Li2BaHfO4 [I-42m] by DFT (r2SCAN) => E_f -2.88 eV/atom
LiMg3La2Pd4 [C222, orthorhombic] by DFT (r2SCAN) => E_f -0.64 eV/atom
AlGa3N2Sb2 [P3m1, trigonal] by r2SCAN-L => E_f -0.07 eV/atom
Pd4Si [Cmmm, orthorhombic] by DFT (LDA) (remark: doubtful: it includes the strain energy of another functional's geometry) => E_f -0.46 eV/atom
LaZnSbN [R3m, rhombohedral] by r2SCAN+D3(BJ)-ATM+SOC => E_f -0.86 eV/atom
ZrMoGe2Si2 [C2/m, monoclinic] by SOGGA (remark: doubtful: it includes the strain energy of another functional's geometry) => E_f -0.48 eV/atom
Ba2AuP [Fm-3m, cubic] by DFT (PBEsol) => E_f -0.89 eV/atom
Cd4As3P5 [P2] by DFT (r2SCAN) => E_f -0.15 eV/atom
Au5In [P-62m, hexagonal] by TM (remark: doubtful: it includes the strain energy of another functional's geometry) => E_f -0.10 eV/atom
TiCu2Al [F-43m, cubic] by SOGGA11 => E_f -0.15 eV/atom
CuInSiTe4 [I-4, tetragonal] by SevenNet-0 (machine-learned potential) => E_f -0.19 eV/atom
InAlTe3 [Cc] by DFT (PBEsol) => E_f -0.32 eV/atom
NaLa2TaS2O4 [P1, triclinic] by DFT (r2SCAN) => E_f -2.85 eV/atom
PdAuCuSn2 [P3m1, trigonal] by r2SCAN+SOC => E_f -0.16 eV/atom
AgBC4P2N2 [Cmm2, orthorhombic] by MS0 => E_f 0.62 eV/atom
Hf2TiTe3H6 [Cm] by PET-MAD-S 1.6 (machine-learned potential) => E_f -0.51 eV/atom
TaCoGe [P63mc] by optB86b-vdW => E_f -0.40 eV/atom
VPtSSe3 [Pm, monoclinic] by r2SCAN+D3(BJ) => E_f -0.64 eV/atom
CsNaCdO2 [C2/m] by DFT (LDA) (remark: doubtful: it includes the strain energy of another functional's geometry) => E_f -1.36 eV/atom
SrAu2O2 [I41/amd, tetragonal] by DFT (PBEsol) => E_f -1.14 eV/atom
PbSi3C3Sn [Pm] by DFT (r2SCAN) => E_f 0.49 eV/atom
Pb4SnS3Se2 [Imm2, orthorhombic] by DFT (r2SCAN) => E_f -0.62 eV/atom
Ba2SrIn3Sn3H3 [R3] by DFT (r2SCAN) => E_f -0.56 eV/atom
H2AlBr5 [P1, triclinic] by r2SCAN+D3(BJ) => E_f -0.92 eV/atom
NaLiK2S2 [C2, monoclinic] by MS-PBEl => E_f -1.01 eV/atom
CrAgSe4 [P2/m, monoclinic] by MACE-MPA-0 (machine-learned potential) => E_f -0.22 eV/atom
BaSeI [Immm] by PET-MAD-S 1.6 (machine-learned potential) => E_f -1.96 eV/atom
SrPt3Sn2 [P6/mmm, hexagonal] by hybrid DFT (HSE06) => E_f -0.77 eV/atom
Ta2CTe2 [R-3m, rhombohedral] by vdW-DF3-opt2 => E_f -0.49 eV/atom
Sc2InN3 [P21/m, monoclinic] by hybrid DFT (HSE06) (remark: doubtful: it includes the strain energy of another functional's geometry) => E_f -1.31 eV/atom
TiAgSn [F-43m, cubic] by DFT (PBEsol) (remark: not the ground state) => E_f 0.04 eV/atom
TiRh [P2/m, monoclinic] by hybrid DFT (HSE06) => E_f -0.93 eV/atom; vs experiment: TiRh (phase not stated): formation enthalpy = -143 kJ/mol (calorimetry at 1400 K, high-temperature mixing calorimetry)